First-principles data

PdAu2F5 [C2/m, monoclinic] (+2% uniaxial strain along [100], other dimensions held) was studied in r2SCAN+D3(BJ), where its average nearest-neighbor distance equals 2.049 angstrom.

Within HSE06, Ta5C3P2 [R-3m, rhombohedral] (-1.5% uniaxial strain along [0001]) is found to have a density of states N(E) averaged over approximately EF ± 0.2 eV of 0.211 states/eV per atom.

Nb4W2CoPt [R-3m] was studied in PBEsol, where its lowest Γ-point phonon frequency excluding acoustic modes (imaginary reported as negative) equals 82.06 cm^-1.

Within r2SCAN, RbPbCl3 (rubidium lead trichloride) [R-3c, rhombohedral] (on the lattice of RbPbBr3) is found to have a me* of 0.49 m_e.

WMoSeTe3 [P-6m2, hexagonal] was studied in revTPSS (remark: doubtful: it includes the strain energy of another functional's geometry), where its E_form equals -0.3 eV/atom.

Within r2SCAN, Na5NpO6 [C2/m] (remark: without LO-TO splitting) is found to have a highest-frequency Γ mode without LO–TO splitting of 685 cm^-1.

TaMo3Se8 [P-6m2, hexagonal] (-1.6% biaxial strain in the (0001) plane) was studied in r2SCAN+D3(BJ), where its density of states N(E) averaged over approximately EF ± 0.4 eV equals 0.205 states/eV per atom, its energy relative to the unstrained structure equals 7.970 meV per atom and its mean biaxial stress (tension positive) equals -3.777 GPa.

Within r2SCAN+rVV10, CdI2-type nickel dioxide is found to have a volume per atom of 10 Å^3/atom.

MnFeCo3Ni3 [P4mm, tetragonal] (+3.6% biaxial strain in the (001) plane) was studied in PET-OMat-S (machine-learned potential), where its energy relative to the unstrained structure equals 13.60 meV per atom and its mean biaxial stress (tension positive) equals 4.872 GPa.

Within r2SCAN, AgInMnTe2 [I-4m2, tetragonal] is found to have a net magnetic moment μ of 0.0 μB/atom.

Within HSE06, Ni3Au [I4/mmm, tetragonal] (on the lattice of Ni3Cu) is found to have a computed bandgap of 0.0 eV.

C18H4Br4N4S4 [P-1] (at 2 GPa) was studied in r2SCAN+D3(BJ) (remark: doubtful: the cell isn't fully relaxed), where its me* equals 0.90 m_e.

Within SCAN, La4InSnGe4 [P4/m, tetragonal] (remark: doubtful) is found to have a density of states N(E) averaged over approximately EF ± 0.2 eV of 0.467 states/eV per atom.

Co2Pt5Ru3Si5 [R3m] was studied in PBEsol, where its density of states N(E) averaged over approximately EF ± 0.4 eV equals 0.906 states/eV per atom.

TaNbAsP [Cm, monoclinic] (+4.5% shear strain between [100] and [010]) was studied in HSE06, where its computed bandgap equals 0.0 eV.

Sc3As4 [I-43d, cubic] was studied in PET-OMat-S (machine-learned potential), where its lowest Γ-point phonon frequency excluding acoustic modes (imaginary reported as negative) equals 39.25 cm^-1.

Within TPSSh, tetragonal WO3 [P4/ncc] (+1.5% uniaxial strain along [001], other dimensions held) (remark: doubtful) is found to have a R(589 nm) of 22.59 % and an optical constant k at λ = 589 nm of 0.036.

Within r2SCAN, In4SbSe3 [I4/mmm, tetragonal] (-1% biaxial strain in the (001) plane) is found to have a density of states N(E) averaged over approximately EF ± 0.2 eV of 0.361 states/eV per atom, an energy relative to the unstrained structure of 1.600 meV per atom and a mean biaxial stress (tension positive) of -1.031 GPa.

4H-germanium (+4.5% shear strain between [0001] and [11-20]) was studied in GFN1-xTB (tight binding), where its energy relative to the unstrained structure equals 4.299 meV per atom and its τ equals 1.235 GPa.

Be2Ag4SiGeS8 [Amm2] was studied in LAK (remark: doubtful: it includes the strain energy of another functional's geometry), where its E_form equals -0.6 eV/atom.

Ta6VFe [Fmmm] was studied in PBEsol+DMFT, where its maximum dynamically screened moment of a d shell in the paramagnetic state equals 0.522 μB, its instantaneous d-shell moment (maximum over sites) equals 1.874 μB and its mass enhancement m*/m equals 1.233.

double perovskite Ba2CuOsO6 (-3% biaxial strain in the (001) plane) was studied in HSE06 (remark: doubtful: the run may have ended in a false, metastable or unconverged electronic or spin state), where its maximum spin magnetic moment on a single atom equals 1.304 μB.

LaCoZn3 [Pm-3m, cubic] (at 5 GPa) was studied in SCAN, where its net magnetic moment μ equals 0.2 μB/atom.

Zr2IrNi3Si4 [P-4m2, tetragonal] was studied in SG4, where its volume per atom equals 14 Å^3/atom.